DFT results

- AlBP2 in P-4m2, No. 115: DFT (PBEsol) (remark: doubtful: the cell and its end members may not have kept one structure) energy of mixing ΔE_mix (reference states: AlP and BP, both in space group F-43m) 259.8 meV/atom